DFT results

We ran r2SCAN+U on CoNaO2 (Pna21, orthorhombic) and found that its bulk modulus B_0 is 49 GPa.
When CuO4Ru2 (Fd-3m, cubic) is calculated with r2SCAN, the bulk modulus B_0 is 188 GPa.
We ran r2SCAN+U on MoO12W5 (P212121, orthorhombic) and found that its bulk modulus B_0 is 237 GPa.
When N3Sc4 (Cmmm, orthorhombic) is calculated with r2SCAN, the bulk modulus B_0 is 164 GPa.
We ran r2SCAN on Al3Te5Tl (P21, monoclinic) and found that its bulk modulus B_0 is 18 GPa.
When CuGa2 (Fm-3m) is calculated with r2SCAN+rVV10, the bulk modulus B_0 is 97 GPa.
We ran r2SCAN on Al3O8Re (Cmmm, orthorhombic) and found that its bulk modulus B_0 is 219 GPa.
When AuKO2 (Cmce, orthorhombic) is calculated with r2SCAN, the bulk modulus B_0 is 44 GPa.